DFT results

hafnium germanate [P21/m] by PBEsol => formation energy from the elements -2.6 eV per atom
Co1 Ni1 Si4 [R-3m], (11-20)-oriented surface, 5.7 Å slab by PBE => WF 4.8 eV